DFT results

According to HISS, Sr3Zn2Sn4(010) surface (space group C2/m) (slab thickness = 9.3 Å) has a work function of 3.46 eV.

At the HSE06 level, alpha-osmium tetraphosphide(010) surface (slab thickness = 9.3 Å) shows a conduction band minimum below the vacuum level of 4.89 eV.